Calculated properties

formula; theory; calculated occupied-unoccupied gap [eV]
NaMnSi2O6 clinopyroxene; GGA-PBEsol; 0.520